PBE0-D3(BJ)//ωB97X-D3(BJ) gives gaseous ZrCl4(OMe2) (name: tetrachloro(dimethyl ether)zirconium) (remark: not checked against measurements) a vertical ionisation energy (VIE) of 10.52 eV, an adiabatic ionisation energy of 9.62 eV, an electron affinity (vertical) of 0.84 eV, an adiabatic electron affinity (AEA) of 1.25 eV and an anion VDE of 1.61 eV. ωB97M-V//ωB97X-D3(BJ) gives gaseous NiHF (name: fluorohydridonickel) (remark: not checked against measurements; not a one-electron transition, so may not be a spectrum's first strong band) a vertical ionisation energy (VIE) of 11.67 eV. PBE0-D3(BJ)//ωB97X-D3(BJ) predicts that gaseous ScOF (name: fluorooxoscandium) (remark: not checked against measurements) has a vertical ionisation energy (VIE) of 9.92 eV, an adiabatic ionisation energy of 9.23 eV, an electron affinity (vertical) of 1.19 eV, an adiabatic electron affinity (AEA) of 1.26 eV and an anion VDE of 1.32 eV. PBE0-D3(BJ)//ωB97X-D3(BJ) gives gaseous HfI (name: hafnium monoiodide) (remark: not checked against measurements; includes a large, rough spin-orbit shift) a vertical ionisation energy (VIE) of 6.77 eV and an adiabatic ionisation energy of 6.72 eV. B2GP-PLYP-D3(BJ)//ωB97X-D3(BJ) gives gaseous IrCp(CO)(PH3) (name: carbonyl(cyclopentadienyl)(phosphine)iridium) (remark: not checked against measurements) a vertical ionisation energy (VIE) of 7.02 eV and an adiabatic ionisation energy of 6.81 eV. PBE0-D3(BJ)//ωB97X-D3(BJ) gives gaseous Ti(NMe2)2 (name: bis(dimethylamido)titanium) (remark: not checked against measurements) a vertical ionisation energy (VIE) of 5.82 eV, an adiabatic ionisation energy of 5.73 eV, an electron affinity (vertical) of 0.18 eV, an adiabatic electron affinity (AEA) of 0.25 eV and an anion VDE of 0.28 eV. r2SCAN-D4//ωB97X-D3(BJ) predicts that gaseous AlMePh (name: methyl(phenyl)aluminium) (remark: not checked against measurements) has a vertical ionisation energy (VIE) of 7.00 eV, an adiabatic ionisation energy of 6.17 eV, an electron affinity (vertical) of 0.61 eV, an adiabatic electron affinity (AEA) of 0.95 eV and an anion VDE of 1.24 eV. ωB97M-V//ωB97X-D3(BJ) predicts that gaseous GeCp2 (name: bis(cyclopentadienyl)germanium) (remark: not checked against measurements) has a vertical ionisation energy (VIE) of 8.00 eV, an adiabatic ionisation potential (AIP) for forming the cation as weakly bound fragments of 7.20 eV, an AEA with rearrangement upon electron attachment of 0.13 eV and a vertical detachment energy (VDE) of the structurally rearranged anion of 1.30 eV.